{"compound": "Ru(0001)-(2×2)-O surface (0.25 ML, hcp sites)", "system": "reaction NH3 → NH2* + H* (dissociative adsorption), surface supercell of 1.01 nm²", "method": "r²SCAN+rVV10", "ΔE_ZPE of the intrinsic activation barrier (adsorbed state → TS) [eV]": -0.14, "ZPE contribution to the saddle-point energy relative to the separated reactants [eV]": -0.01, "zero-point vibrational energy (ZPVE) correction to the adsorption energy of the reactant before it reacts [eV]": 0.13, "zero-point vibrational contribution to the energy of reaction, with the separated reactants as the zero of energy and the product as the final state [eV]": 0.06}
{"compound": "germanium (100) surface in the 2×1 reconstruction with one fluorine atom at each end of every dimer", "system": "etch step (*Ge)GeF3 + HF(g) → *GeH + GeF4(g) (HF breaking the last Ge-Ge back bond; once the site has reacted with 2 F2), in-plane cell area of 1.28 nm²", "method": "r²SCAN+rVV10", "vibrational zero-point correction to ΔE‡ with respect to the pre-reaction adsorption complex [eV]": -0.13, "vibrational zero-point correction to the saddle-point energy relative to the infinitely separated reactants [eV]": -0.06, "zero-point vibrational energy (ZPVE) correction to the pre-reaction adsorption energy [eV]": 0.07}
{"compound": "Si(111) with a single hydrogen atom chemisorbed on each first-layer silicon atom", "system": "etch step (*Si)SiHCl2 + HCl(g) → *SiH + SiHCl3(g) (HCl breaking the last Si-Si back bond), in-plane cell area of 1.15 nm²", "method": "r²SCAN+rVV10", "vibrational zero-point correction to ΔE‡ with respect to the pre-reaction adsorption complex [eV]": -0.05, "vibrational zero-point correction to the saddle-point energy relative to the infinitely separated reactants [eV]": -0.02, "zero-point vibrational energy (ZPVE) correction to the pre-reaction adsorption energy [eV]": 0.03, "change in zero-point energy from isolated reactants to isolated products [eV]": 0.05}
{"compound": "α-cristobalite SiO₂(101) slab terminated by 4.9 single Si–OH groups per nm² of surface", "system": "etch step (*O)2(*S)SiF + H2O(g) → (*O)2SiF(OH) + *SH (H2O breaking the Si-S back bond; S in place of one of the site's O neighbours), in-plane cell area of 1.63 nm²", "method": "r²SCAN+rVV10", "vibrational zero-point correction to ΔE‡ with respect to the pre-reaction adsorption complex [eV]": -0.14, "vibrational zero-point correction to the saddle-point energy relative to the infinitely separated reactants [eV]": -0.04, "zero-point vibrational energy (ZPVE) correction to the pre-reaction adsorption energy [eV]": 0.11, "zero-point energy difference, product minus isolated reactants [eV]": 0.03}
{"compound": "amorphous InGaZnO₄ with 6.9×10¹⁴ OH/cm²", "system": "reaction O-H* + O-Mg(C5H5)* → (O)2Mg* + CpH (later ligand exchange; following O-H* + MgCp2 → O-Mg(C5H5)* + CpH; the grafted Mg is bonded to one O and one OH of the surface), surface supercell of 1.16 nm²", "method": "r²SCAN+rVV10", "remark": "one patch of a glass that a learned potential made", "zero-point vibrational energy correction to the barrier height [eV]": -0.12}
{"compound": "H-covered pseudomorphic Si₀.₂₅Ge₀.₇₅(001)-2×1 with the in-plane lattice of Si, film strain −3.0%", "system": "reaction H* + H* → H2(g) (recombinative desorption) at the two atoms of one dimer (Si-H and Si-H), surface supercell of 2.36 nm²", "method": "r²SCAN+rVV10", "remark": "one random arrangement of the alloy", "zero-point vibrational energy correction to the barrier height [eV]": -0.10, "zero-point energy correction to the reaction energy to the separated products [eV]": -0.16}
{"compound": "Al(111) at a terrace loading of 0.9 Br/nm²", "system": "etch step *Al + *Br → AlBr(g) (the Al is an adatom, and takes Br from the terrace), cell area 1.10 nm²", "method": "r²SCAN+rVV10", "remark": "the saddle may be that of another motion", "ZPVE correction to the energy barrier measured from the first point of the pathway [eV]": 0.00}
{"compound": "unpassivated, adsorbate-free Si(001) surface, 2×1", "system": "reaction Si2H6(g) → Si2H5* + H* (dissociative adsorption) at neighbouring atoms of two dimers in one row (bare Ge and bare Ge), surface supercell of 2.36 nm²", "method": "r²SCAN+rVV10", "ΔE_ZPE of the intrinsic activation barrier (adsorbed state → TS) [eV]": -0.08, "ZPE contribution to the saddle-point energy relative to the separated reactants [eV]": -0.06, "zero-point vibrational energy (ZPVE) correction to the adsorption energy of the reactant before it reacts [eV]": 0.02}
{"compound": "hydroxyl-terminated α-Al₂O₃(0001), 15.3 bridging OH per nm²", "system": "reaction O-AlMe2* + H2O2 → O-AlMe(OMe)* + H2O (oxidant's insertion; following O-H* + AlMe3 → O-AlMe2* + CH4; the grafted Al is bonded to one O and one OH of the surface), surface supercell of 1.37 nm²", "method": "r²SCAN+rVV10", "ΔE_ZPE of the intrinsic activation barrier (adsorbed state → TS) [eV]": -0.07, "ZPE contribution to the saddle-point energy relative to the separated reactants [eV]": 0.02, "zero-point vibrational energy (ZPVE) correction to the adsorption energy of the reactant before it reacts [eV]": 0.08, "zero-point correction to ΔE_rxn, from the separated reactants to the separated products [eV]": 0.04}
{"compound": "β-Si₃N₄(0001) terminated with 6.0 NH₂ and 6.0 NH groups per nm²", "system": "reaction N-H* + SiH3(NMe2) → N-SiH3* + HNMe2 (first ligand exchange), simulation cell of area 1.50 nm²", "method": "r²SCAN+rVV10", "ΔZPE‡ relative to the adsorbed pre-reaction complex [eV]": -0.08, "ΔE_ZPE of the TS, referenced to infinitely separated reactants [eV]": -0.05, "ΔZPE of adsorption prior to reaction [eV]": 0.03, "zero-point vibrational energy (ZPVE) correction to the energy of reaction, from separated reactants to separated products [eV]": 0.02}
{"compound": "clean strained-Si (001) surface (2×1, +1.5% in-plane strain)", "system": "reaction C (second layer) + Si (top layer) → C (top layer) + Si (second layer) (direct exchange between the top two layers; the two bonded atoms swap places directly, with no adatom or vacancy to help), surface supercell of 2.44 nm²", "method": "r²SCAN+rVV10", "zero-point correction to the activation barrier (from an intermediate) [eV]": -0.02, "difference in zero-point energy between products and reactants (products minus reactants) [eV]": 0.04}
{"compound": "hydrogen-terminated GaN(0001) surface", "system": "reaction SiH2(g) + H* → SiH3* (insertion in a surface bond) at a surface Ga atom, 3/4 ML H, 1.05 nm² supercell", "method": "r²SCAN+rVV10", "ΔE_ZPE of the intrinsic activation barrier (adsorbed state → TS) [eV]": -0.01}